First-principles data

Q: What does r2SCAN+U+V give for TbCrTeO₆ (space group No. 163) (element: Cr)?
A: The mean U_LR (r2SCAN) is 6.05 eV and the metal–ligand ⟨V⟩ (LR, r2SCAN) is 1.01 eV.

Task: estimate the r2SCAN+U+V result for ilmenite-type MgMnO₃ (element: Mn).
Answer: mean U_LR (r2SCAN) 6.92 eV and metal–ligand ⟨V⟩ (LR, r2SCAN) 1.14 eV